With HSE06, we obtain for the (Mg_Hf + Sr_Hf) complex in HfZrO4 (hafnium zirconate) [Pc] (polar orthorhombic phase, Hf and Zr in alternate (001) planes, charge -1, spin 1/2, about C1 symmetry, nucleus: O with 1 O at 1.33 Å, 1 Mg at 2.04 Å, 1 Sr at 2.42 Å and 1 Zr at 2.50 Å, 1.33 Å from the atom with the most spin) (remark: this charge is never the stable one; the sign means little, as η is near 1) a quadrupole coupling eQVzz/h of ¹⁷O of -14.6 MHz and a field-gradient asymmetry η of 1. Calculations on a Te_O center in quartz (silicon(IV) oxide) [P3221] (charge +1, spin 1/2, about C1 symmetry, nucleus: O with 2 Si at 1.59 to 1.63 Å, 3.19 Å from the atom with the most spin) with r²SCAN on HSE06 geometries yield a quadrupole coupling eQVzz/h of ¹⁷O of -4.99 MHz and a net spin on the atom (in its Voronoi cell) of 0.019 electrons. Calculations on Tc on Ga's site in InGaZnO4 [P2/m] (Ga and Zn ordered in rows, charge +1, spin 3/2, about Cs symmetry, nucleus: O with 1 Tc at 1.89 Å and 2 Zn at 2.02 Å, 1.89 Å from the atom with the most spin) with r²SCAN on HSE06 geometries yield a quadrupole coupling eQVzz/h of ¹⁷O of -5.19 MHz and a net spin on the atom (in its Voronoi cell) of 0.147 electrons. With r²SCAN on HSE06 geometries, we obtain for the (Ga_Al + Hf_Al) complex in theta-aluminum(III) oxide (charge 0, spin 1/2, on the Al site with 4 O at a mean 1.77 Å and the Al site with 6 O at a mean 1.93 Å, about C1 symmetry, nucleus: O with 1 Al at 1.79 Å, 1 Ga at 1.87 Å and 1 Hf at 2.02 Å, 2.02 Å from the atom with the most spin) (remark: this charge is never the stable one) a quadrupole coupling eQVzz/h of ¹⁷O of -2.29 MHz and a net spin on the atom (in its Voronoi cell) of 0.107 electrons. With r²SCAN on HSE06 geometries, we obtain for P on Si's site in ZrSiO4 [I41/amd] (charge -2, spin 1/2, about C1 symmetry, nucleus: O with 1 P at 1.83 Å and 2 Zr at 2.04 to 2.09 Å, 1.83 Å from the atom with the most spin) (remark: this charge is never the stable one; the sign means little, as η is near 1) a quadrupole coupling eQVzz/h of ¹⁷O of -2.92 MHz. With r²SCAN on HSE06 geometries, we obtain for the (Ga_In + N_O) complex in c-diindium trioxide (charge +3, spin 1, on the In site with 6 O at a mean 2.19 Å, about C1 symmetry, nucleus: O with 1 Ga at 1.97 Å and 3 In at 2.19 to 2.24 Å, 2.99 Å from the atom with the most spin) (remark: the ground state is unsure) a quadrupole coupling eQVzz/h of ¹⁷O of -2.23 MHz and a net spin on the atom (in its Voronoi cell) of 0.030 electrons. With HSE06, we obtain for the (In_Hf + Ta_Hf) complex in monoclinic hafnium(IV) oxide (charge +1, spin 1/2, about C1 symmetry, nucleus: O with 3 Hf at 2.04 to 2.19 Å, 2.7 Å from the atom with the most spin) (remark: the sign means little, as η is near 1) a quadrupole coupling eQVzz/h of ¹⁷O of -1.59 MHz and a field-gradient asymmetry η of 0.93. With r²SCAN on HSE06 geometries, we obtain for Si on Y's site in cubic Y2O3 [Ia-3] (charge 0, spin 1/2, on the Y site with 6 O at a mean 2.28 Å, about C1 symmetry, nucleus: O with 1 Si at 1.66 Å and 3 Y at 2.52 to 2.75 Å, 2.65 Å from the atom with the most spin) (remark: this charge is never the stable one) a quadrupole coupling eQVzz/h of ¹⁷O of -3.94 MHz and a net spin on the atom (in its Voronoi cell) of 0.050 electrons. With r²SCAN on HSE06 geometries, we obtain for Fe on Ga's site next to interstitial H in beta-Ga2O3 [C2/m] (charge 0, spin 2, on the Ga site with 6 O at a mean 2.00 Å, about C1 symmetry, nucleus: O with 2 Ga at 1.81 to 1.82 Å and 1 Fe at 1.99 Å, 1.99 Å from the atom with the most spin) a quadrupole coupling eQVzz/h of ¹⁷O of 5.81 MHz and a net spin on the atom (in its Voronoi cell) of 0.073 electrons. Calculations on Cl on O's site next to Ga on Zr's site in monoclinic ZrO2 [P21/c] (charge -1, spin 1/2, on the O site with 3 Zr at a mean 2.09 Å, about C1 symmetry, nucleus: O with 4 Zr at 2.12 to 2.30 Å, 2.12 Å from the atom with the most spin) with HSE06 (remark: this charge is never the stable one; the sign means little, as η is near 1) yield a quadrupole coupling eQVzz/h of ¹⁷O of 0.30 MHz and a field-gradient asymmetry η of 0.97. Calculations on the (N_O + Zn_Sn) complex in rutile tin(IV) oxide [P42/mnm] (charge -2, spin 1/2, about C2v symmetry, nucleus: O with 3 Sn at 2.06 to 2.09 Å, 2.96 Å from the atom with the most spin, mean of 4 alike) with r²SCAN on HSE06 geometries yield a quadrupole coupling eQVzz/h of ¹⁷O of 6.24 MHz and a net spin on the atom (in its Voronoi cell) of 0.012 electrons. Calculations on a Fe_La center in hexagonal lanthanum sesquioxide (charge +3, spin 2, about C1 symmetry, nucleus: O with 1 Fe at 1.73 Å and 3 La at 2.65 to 2.79 Å, 1.73 Å from the atom with the most spin) with DD-PBE0 on HSE06 geometries (remark: this charge is never the stable one; a lower, rearranged state exists; the sign means little, as η is near 1) yield a quadrupole coupling eQVzz/h of ¹⁷O of -2.11 MHz. Calculations on the (Na_Mg + V_Mg) complex in periclase (magnesium monoxide) (charge 0, spin 3/2, about Cs symmetry, nucleus: O with 6 Mg at 2.07 to 2.14 Å, 5.83 Å from the atom with the most spin) with r²SCAN on HSE06 geometries yield a quadrupole coupling eQVzz/h of ¹⁷O of -0.82 MHz and a net spin on the atom (in its Voronoi cell) of 0.041 electrons. With DD-PBE0 on HSE06 geometries, we obtain for an Y_Ti center in rutile titanium(IV) oxide (charge 0, spin 1/2, about C1 symmetry, nucleus: O with 3 Ti at 1.95 to 1.99 Å, 2.73 Å from the atom with the most spin) (remark: the sign means little, as η is near 1) a quadrupole coupling eQVzz/h of ¹⁷O of 1.53 MHz. With HSE06, we obtain for a vanadium dopant on a hafnium site in zircon-type hafnium(IV) silicate (charge 0, spin 1/2, about D2d symmetry, nucleus: O with 1 Si at 1.62 Å and 2 Hf at 2.12 to 2.26 Å, 4.04 Å from the atom with the most spin, mean of 8 alike) (remark: the sign means little, as η is near 1) a quadrupole coupling eQVzz/h of ¹⁷O of -2.84 MHz and a field-gradient asymmetry η of 0.93. With DD-PBE0 on HSE06 geometries, we obtain for the (Be_C + O_C) complex in C (carbon) [Fd-3m] (charge -1, spin 1/2, about Cs symmetry, nucleus: O with 2 C at 1.45 Å and 1 Be at 1.62 Å, part of the defect, 2.07 Å from the atom with the most spin) (remark: the sign means little, as η is near 1) a quadrupole coupling eQVzz/h of ¹⁷O of -11.0 MHz. Calculations on Os on Ti's site in tetragonal SrTiO3 [I4/mcm] (charge +3, spin 1/2, about C1 symmetry, nucleus: O with 1 Os at 1.87 Å, 1 Ti at 2.16 Å and 2 Sr at 2.81 to 2.82 Å, 1.87 Å from the atom with the most spin, mean of 2 alike) with PBEsol on HSE06 geometries (remark: some of the distortion may be the host's own; the sign means little, as η is near 1) yield a quadrupole coupling eQVzz/h of ¹⁷O of 2.90 MHz.